Calculated properties

r2SCAN on r2SCAN+rVV10 geometries predicts that a surface Ti atom (bonded to 7 Si, and to N of the adsorbate; 0.1 Å below the adsorbate-free surface's top heavy atom) beside intact adsorbed N2 on clean (001) face of TiSi$_2$ in the C54 structure (θ = 0.64 nm⁻²) (remark: the thin slab distorts; the surface is metastable, as it has a lower form; a bond of the surface opens) has a Ti Bader charge (ground state) of 1.34 e and a QTAIM charge of Ti in the presence of the core hole, including the hole's charge of 0.94 e.